near-interface C_O plus H in an a-SiO2/a-InGaZnO4 stack (a-SiO2 side of interface 1, d = 1.2 Å) was studied in HSE06 (remark: one site in one model; shallow levels aren't counted; the passivant doesn't stay bonded at the defect; includes a wider rearrangement of the stack), where its preferred charge state for a Fermi level at the valence band top of amorphous InGaZnO4 equals 7 e and its charge state of lowest formation energy at the conduction band minimum of amorphous InGaZnO4 equals -1 e. Within r2SCAN+rVV10, an individual Hf atom on the (110) surface of Cu (remark: the adatom is metastable, as it's lower once it enters or rearranges the surface; the adatom is partly embedded, or the surface buckles under it) is found to have an adatom–surface-atom exchange energy of -0.663 eV. Within r²SCAN, a substitutional osmium impurity at the titanium site in rutile (TiO2) (total spin moment of 1 μB in the -1 charge state and 0 μB in the -2 charge state) (remark: the spin is unsure; depends on the cell's size; this method missed its lab check) is found to have a charge-state transition level (-/2-) referenced to the VBM of 2.08 eV and a charge-state transition level (-/2-) under the CBM of 0.14 eV. Within r²SCAN, SiO2 (P41212) (α-cristobalite structure, in tension along [110], other stresses relaxed) (remark: on a k-mesh that may miss the band edges) is found to have a calculated E_gap (tensile strain = 0%) of 6.36 eV, a calculated E_gap (tensile strain = 1%) of 6.33 eV, a calculated E_gap (tensile strain = 2.5%) of 6.28 eV and a calculated E_gap (tensile strain = 5%) of 6.18 eV. Within rev-vdW-DF2, atomic H adsorbed on Si-terminated CoSi2(111) precovered with 3.4 acac per nm² (1.49 nm² cell, acac: acetylacetonate) (remark: the surface itself rearranges; the layer rearranges into a lower form than its reference) is found to have a d_min(H–Co), adsorbate H to surface Co of 1.52 angstrom. Within harmonic transition-state theory on RPBE//rev-vdW-DF2, the reaction SiH2I2* → SiH2I* + I* on Si-terminated PtSi(011) (axes b < a < c) precovered with 3.8 CH3 per nm² (periodic surface cell of 1.58 square nanometres) (remark: the reactant is unbound in this method, so this means little) is found to have a log10 of the rate constant of the forward reaction in s⁻¹ at 200 °C of 9.1, a log10 of the rate constant of the forward reaction in s⁻¹ at 300 °C of 9.7 and a log10 of the rate constant of the forward reaction in s⁻¹ at 400 °C of 10.1. An O atom (bonded to 3 In; to 4 In without the defect; 3.06 Å from the defect) at interstitial H (charge -1; as a hydroxyl; nearest metals In at 2.6 Å, In at 2.6 Å, In at 2.7 Å, In at 2.7 Å and In at 3.1 Å) in In-Ga-O in the amorphous phase (In:Ga at. ratio 3:1) was studied in r²SCAN (remark: not checked against measurements; a learned potential made the glass; metals trap two of the electrons, and in HSE06 such forms are almost never as stable as charge +1; includes a lasting rearrangement of the glass; without the cell's charged background, about 0.2 eV higher per unit of positive charge; with the core hole its sign may differ), where its initial-state O 1s core-level shift (CLS) from the mean O binding energy in the defect-free film equals -0.27 eV and its initial-state O 1s core-level binding energy shift relative to the same atom in the defect-free structure equals -0.54 eV. Within RPBE + defect scattering theory, a vacancy on the copper sublattice complexed with a fluorine interstitial defect in monoclinic AlCu (No. 12) (V_Cu on the 2a site, β = 125° setting) (remark: not checked against measurements) is found to have a Δρ0,avg/c in the dilute limit of 9.04 μΩ cm per at.%. Within LAK on r2SCAN geometries, an O atom (bonded to 3 In; 3.05 Å from the defect) at an O vacancy (charge 0; the missing O was bonded to 3 In and 1 Ga; nearest metals Ga at 1.8 Å, In at 2.0 Å, In at 2.0 Å, In at 2.8 Å and In at 3.6 Å) in In-Ga-O in the amorphous phase (In:Ga at. ratio 1:2) (remark: such values missed their lab check; a learned potential made the glass) is found to have a ¹⁷O quadrupole coupling constant (C_Q) of 4.88 MHz. Within HSE06 (relaxed in HSE06), substitutional Cl on the O site in amorphous Ga-Zn-O (Ga:Zn = 1:1) (O site, first coordination shell in the undefected structure: 2 Ga (1.83, 1.84 Å) + 1 Zn (1.98 Å)) (remark: a learned potential made the glass; not checked against measurements; one site in one model; one of its charges may have a lower form; the ion has left its site, so it's more like an interstitial near a neutral vacancy; includes a lasting rearrangement of the glass) is found to have a charge-state transition level (+/-) under the CBM of 0.04 eV. A Zn atom (with a share of the trapped electrons; neighbours O at 2.03, 2.03 and 2.10 Å; nearest metal Ga at 2.49 Å; 1.74 Å from the defect) at an O vacancy holding one H (charge -1; as H on metal; the missing O was bonded to 1 Ga and 2 Zn; nearest metals Ga at 1.6 Å, Zn at 1.7 Å, Zn at 2.3 Å, Zn at 3.1 Å and Zn at 3.2 Å) in a-InGaZnO (In:Ga:Zn = 1:1:4) was studied in r2SCAN ΔSCF (remark: not checked against measurements; a learned potential made the glass; metals trap two of the electrons, and in HSE06 such forms are almost never as stable as charge +1; without the cell's charged background, about 0.2 eV higher per unit of positive charge), where its Zn 2p chemical shift in binding energy, referenced to the average of all Zn sites in the defect-free film equals -0.01 eV. A potassium interstitial defect in wurtzite CdSe (using elemental reference phases for the atomic chemical potentials) was studied in rev-vdW-DF2 with HSE06 band edges (remark: a lower state may be missing; not checked against measurements), where its ΔHf (EF = E_VBM + Eg/2) equals -1.06 eV and its ground-state defect charge for EF − EV = Eg/2 equals 1 e. one F atom on suspended monolayer hexagonal BN with a 21.8° tilt boundary composed of pentagon and heptagon rings that has N–N bonds (TS geometry for translocation, relaxed defect not the same on both sides, one termed the upper side) was studied in HSE06-D3(BJ) on r2SCAN+rVV10 geometries (remark: bonds of the sheet break open), where its total spin magnetic moment equals 1 μB. Within r2SCAN+rVV10, substitutional Mo on the Si site near the interface of amorphous SiO2 on monolayer MoS2 (interface 2, depth 6.9 Å into a-SiO2, 4 oxygen neighbors) (remark: one site in one model; the same calculation in HSE06 missed its lab check) is found to have a trap level Et(+1/0) measured from EV of the MoS2 monolayer of 0.48 eV. Within HSE06, an N vacancy in the near-interface region of SiO2 on polar-face GaN (depth 5.9 Å in GaN, interface 2 = N-polar (000-1) GaN meeting SiO2, 4 Ga nearest neighbours) (remark: one site in one model; this method missed its lab check) is found to have an ET,vert(+1→0) − EV(GaN) of 3.64 eV, a reorganisation energy released in charge state 0 after vertical charge transition from +1 of 0.68 eV, an ET,vert(0→+1) − EV(GaN) of 2.17 eV, a reorganisation energy released in charge state +1 after vertical charge transition from 0 of 0.79 eV and a total mass-weighted displacement, +1/0 of 3.4 amu^½ Å. an S vacancy with added F near the interface of h-BN on monolayer MoS2 (1.5 Å into the monolayer MoS2 from interface 1) was studied in HSE06+D3(BJ) (remark: one site in one model), where its spin-only total magnetic moment of the supercell, charge state -1 equals 0.00 μB, its nearest-neighbor distance of the F atom, to Mo, charge state -1 equals 2.129 angstrom and its IAO charge of the F atom, charge state -1 equals -0.53 e.